Calculated properties

Crystal & Symmetry & Functional & Calculated least direct gap [eV] \\
\hline
Li$_{2}$PbF$_{6}$ & Fddd, no. 70 & DFT-HSE06 & 5.49 \\